Calculated properties

Compound  Symmetry  Functional  Formation energy [eV/atom]
orthorhombic potassium aluminum sulfide KAlS2  Ama2, No. 40  HSE06  -1.41